Simulation summary

α-quartz GeO2, Y_Ge defect, charge 0, spin 1/2, about C1 symmetry, nucleus: Ge with 4 O at 1.70 to 1.77 Å, 4.03 Å from the atom with the most spin by HSE06 hybrid DFT (remark: a lower, rearranged state exists) -> ⁷³Ge NQCC (eQV_zz/h) 32.2 MHz, quadrupole asymmetry parameter 0.55, net unpaired spin inside the atomic Voronoi polyhedron 0.000 electrons, d-orbital spin population in the atom's PAW sphere 0.001 electrons